Calculations on a surface O atom (bonded to 2 H and Hf; donating an H bond to O; 3.0 Å below the adsorbate-free surface's top heavy atom) beside reacted SiBr4 (split into Br3Si (on O) and Br (on Hf)) on OH-terminated amorphous HfO$_{2}$ (6.7 OH nm⁻²) (areal coverage of 0.84 per square nanometer) with r²SCAN on r²SCAN+rVV10 geometries (remark: one small patch, and a learned potential made the glass; other products may be lower) yield a Bader charge of O (ground state) of -1.34 e and a Bader charge of O (with the core hole, counting its charge) of -1.05 e. With r²SCAN on r²SCAN+rVV10 geometries, we obtain for an O atom (in O3; bonded to O, and to Cl of the surface) of reacted O3 (turned into ClO3 (with Cl from the slab, on Si)) on α-cristobalite-type SiO$_{2}$(101) with a surface chlorine concentration of 4.9 × 10¹⁸ atoms m⁻² (areal coverage of 0.61 per square nanometer) (remark: other products may be lower) a Bader charge of O (ground state) of -0.10 e. Calculations on an O atom (in ClHInO; bonded to H and In, and to Ga of the surface; donating an H bond to O) of the adsorbed product of the step O-InCl2* + H2O → O-InCl(OH)* + HCl (earlier: InCl3 monomer binds at O-H and loses Cl as HCl) on OH-terminated amorphous InGaZnO$_{4}$ (6.9 OH nm⁻²) (areal coverage of 0.86 per square nanometer) with r²SCAN on r²SCAN+rVV10 geometries (remark: one small patch, and a learned potential made the glass; the surface is metastable, as it has a lower form; the product may have lower forms) yield a Bader charge of O (ground state) of -1.29 e, a Bader charge of O (with the core hole, counting its charge) of -0.99 e and an adsorbate's gain of Bader electrons with the core hole (which overstates the charge transfer) of 0.31. Calculations on a substitutional hafnium impurity at the lanthanum site adjacent to a substitutional strontium impurity at the lanthanum site in hexagonal lanthana (P$\bar{3}$m1) (charge -2, on the O site with 4 La at 2.37 to 2.45 Å, atom: O with 1 Hf at 2.16 Å, 3 La at 2.59 to 2.79 Å and 1 Sr at 2.88 Å, 2.2 Å from the defect) with DFT (r2SCAN) yield a Bader charge of O (ground state) of -1.43 e and a change in the Bader charge of O (from the perfect crystal) of 0.01 e. Calculations on a surface O atom (bonded to 3 Zr, and to Ga of the adsorbate; 1.0 Å below the adsorbate-free surface's top heavy atom) beside the adsorbed product of the step O-H* + GaMe3 → O-GaMe2* + CH4 on hydroxylated monoclinic ZrO$_{2}$($\bar{1}$11) surface (4.5 bridging OH/nm²) (areal coverage of 0.75 per square nanometer) with r²SCAN on r²SCAN+rVV10 geometries (remark: the product may have lower forms) yield a Bader charge of O (ground state) of -1.36 e and a Bader charge of O (with the core hole, counting its charge) of -0.84 e. Calculations on a surface O atom (bonded to Ir, and to C of the adsorbate; 0.8 Å above the adsorbate-free surface's top heavy atom) beside intact adsorbed C2H2 on Ir(111), with a quarter layer of O in fcc hollows (2×2) (coverage 0.98 per nm²) with r²SCAN on r²SCAN+rVV10 geometries (remark: a bond of the surface opens) yield a Bader charge of O (ground state) of -1.08 e and a Bader charge of O (with the core hole, counting its charge) of -0.72 e. With r²SCAN on r²SCAN+rVV10 geometries, we obtain for a surface O atom (bonded to H and Ti, and to Mg of the adsorbate; donating an H bond to O; 0.3 Å below the adsorbate-free surface's top heavy atom; one of 2 alike) beside the adsorbed product of the step O-H* + MgCp2 → O-Mg(C5H5)* + CpH on (001)-oriented anatase TiO$_{2}$ after surface hydroxylation (4.7 × 10¹⁴ terminal OH groups/cm²) (areal coverage of 0.78 per square nanometer) (remark: the real surface's full reconstruction is left out; the product may have lower forms) a Bader charge of O (ground state) of -1.32 e, a Bader charge of O (with the core hole, counting its charge) of -0.82 e and a range of the initial-state O 1s shifts over the like atoms (highest less lowest) of 0.28 eV. With DFT (r2SCAN), we obtain for a substitutional nickel impurity at the gallium site in monoclinic gallium(III) oxide (Ga site (6 × O, 1.94–2.07 Å), q = +1) a Bader charge of O (mean over 6 atoms 1.9 Å from the defect's centre) of -1.14 e, a Bader charge of Ga (mean over 4 atoms 3.1 Å from the defect's centre) of 1.99 e, a Bader charge of Ga (mean over 3 atoms 3.3 Å from the defect's centre) of 1.91 e and a Bader charge of Ga (mean over 2 atoms 3.4 Å from the defect's centre) of 1.91 e. With r²SCAN on r²SCAN+rVV10 geometries, we obtain for a surface O atom (bonded to Ta, and to Ti of the adsorbate; 1.0 Å below the adsorbate-free surface's top heavy atom) beside the adsorbed product of the step O-H* + O-Ti(NMe2)3* → (O)2Ti(NMe2)2* + HNMe2 (earlier: Ti(NMe2)4 binds at O-H and loses NMe2 as HNMe2) on OH-terminated amorphous Ta$_{2}$O$_{5}$ (4.7 OH nm⁻²) (areal coverage of 0.79 per square nanometer) (remark: one small patch, and a learned potential made the glass; the surface is metastable, as it has a lower form; the product may have lower forms) a Bader charge of O (ground state) of -1.12 e and a Bader charge of O (with the core hole, counting its charge) of -0.71 e. With DFT (r2SCAN), we obtain for a substitutional hafnium impurity at the aluminum site adjacent to a substitutional silicon impurity at the aluminum site in α-aluminum oxide (charge 0, atom: O with 1 Si at 1.72 Å and 3 Al at 1.89 to 2.13 Å, 1.7 Å from the defect) a Bader charge of O (ground state) of -1.68 e and a change in the Bader charge of O (from the perfect crystal) of -0.01 e. With DFT (r2SCAN), we obtain for a substitutional silicon impurity at the indium site adjacent to a substitutional titanium impurity at the indium site in c-indium(III) oxide (In site (6 × O, 2.13–2.23 Å), q = +2) a Bader charge of O (one atom 4.2 Å from the defect's centre) of -1.26 e, a Bader charge of In (one atom 4.2 Å from the defect's centre) of 1.92 e, a Bader charge of In (one atom 4.5 Å from the defect's centre) of 1.94 e and a Bader charge of In (one atom 5.1 Å from the defect's centre) of 1.94 e. With DFT (r2SCAN), we obtain for N on O's site next to Ti on Hf's site in HfZrO4 (Pc) (polar orthorhombic phase, Hf and Zr in alternate (001) planes, charge -1, on the O site with 2 Hf at 2.12 to 2.24 Å and 2 Zr at 2.15 to 2.26 Å) a Bader charge of O (one atom 2.9 Å from the defect's centre) of -1.32 e, a Bader charge of Zr (one atom 2.9 Å from the defect's centre) of 2.63 e, a Bader charge of O (one atom 3.2 Å from the defect's centre) of -1.30 e, a Bader charge of O (mean over 2 atoms 3.3 Å from the defect's centre) of -1.33 e, a Bader charge of O (one atom 3.4 Å from the defect's centre) of -1.33 e and a Bader charge of O (one atom 3.5 Å from the defect's centre) of -1.34 e. Calculations on a substitutional yttrium impurity at the tin site in romarchite (tin monoxide) (charge +1, atom: O with 1 Y at 2.21 Å and 3 Sn at 2.21 to 2.26 Å, 2.2 Å from the defect) with DFT (r2SCAN) yield a Bader charge of O (ground state) of -1.35 e and a change in the Bader charge of O (from the perfect crystal) of -0.03 e. With r²SCAN on r²SCAN+rVV10 geometries, we obtain for an O atom (in CO; bonded to C) of the adsorbed product of the step Ru(dmbd)(CO)3 → Ru(dmbd)(CO)2* + CO* (dmbd = 2,3-dimethylbutadiene) on (111) surface of platinum with 25% of its fcc hollows occupied by oxygen in a 2×2 superstructure (areal coverage of 0.94 per square nanometer) (remark: the program warned about the relaxation's electronic state; the product may have lower forms) a Bader charge of O (ground state) of -1.11 e, a Bader charge of O (with the core hole, counting its charge) of -0.70 e and an adsorbate's gain of Bader electrons with the core hole (which overstates the charge transfer) of 0.95. Calculations on a substitutional lanthanum impurity at the hafnium site adjacent to a substitutional phosphorus impurity at the silicon site in tetragonal hafnium silicate (HfSiO$_{4}$) (I4$_{1}$/amd) (q = 0) with DFT (r2SCAN) yield a Bader charge of O (mean over 2 atoms 4.5 Å from the defect's centre) of -1.48 e and a Bader charge of Si (one atom 4.6 Å from the defect's centre) of 3.19 e. With DFT (r2SCAN), we obtain for a substitutional silicon impurity at the yttrium site adjacent to an yttrium-site vacancy in cubic yttria (Ia$\bar{3}$) (Y site (6 × O, 2.25–2.33 Å), q = -2) a Bader charge of O (one atom 1.3 Å from the defect's centre) of -1.58 e, a Bader charge of O (one atom 2.6 Å from the defect's centre) of -1.59 e, a Bader charge of O (one atom 2.7 Å from the defect's centre) of -1.59 e, a Bader charge of O (one atom 2.8 Å from the defect's centre) of -1.40 e, a Bader charge of O (mean over 2 atoms 3.2 Å from the defect's centre) of -1.42 e and a Bader charge of O (one atom 3.4 Å from the defect's centre) of -1.42 e.